We ran LDA on AlAsGa2P2 [No. 156] and found that its effective mass of electrons is 0.09 mₑ.
We ran PBE on ordered Ba0.5Sr0.5Zr0.5Ti0.5O3 [No. 84] and found that its effective mass of electrons is 0.60 mₑ.
When AlCsSeTe [No. 69] (uniaxial strain ∥ [010]: -1.5%) is calculated with PBE, the effective mass of electrons is 0.45 mₑ.
We ran r2SCAN on Sc2O3 [C2/m] and found that its effective mass of electrons is 2.57 mₑ.
We ran PBE+D3(BJ) on high cristobalite (O2Si) (uniaxial strain ∥ [001]: +2.4%) and found that its effective mass of electrons is 1.05 mₑ. Experiment gives O2Si (amorphous) an electron mass of 0.5 m_e (film, tunnelling effective mass, thermally grown thin oxide, Fowler-Nordheim tunnelling).
We ran LDA on AlF4Li [No. 166] and found that its effective mass of electrons is 0.57 mₑ.
We ran PBE on a two-dimensional (2D) nanosheet of GaS and found that its effective mass of electrons is 0.54 mₑ.
When ordered Mg0.5Zn0.5Al2O4 [No. 216] is calculated with LDA, the effective mass of electrons is 0.36 mₑ.
When cubic perovskite AlLaO3 is calculated with WC, the effective mass of electrons is 0.56 mₑ.
When HgPbSSe [No. 186] is calculated with rev-vdW-DF2 (remark: doubtful), the effective mass of electrons is 0.10 mₑ.
We ran r2SCAN on SnTe [No. 194] and found that its effective mass of electrons is 1.15 mₑ.
When LiNiO6Cl [P312] (+2% biaxial strain in the (11-20) plane) is calculated with PBE, the effective mass of electrons is 2.82 mₑ.